- Bi2VSbO8 (#2): PBEsol+U (remark: doubtful: it includes the strain energy of another functional's geometry) enthalpy of mixing ΔH_mix from the C2/c end members BiSbO4 and BiVO4 8.153 meV/atom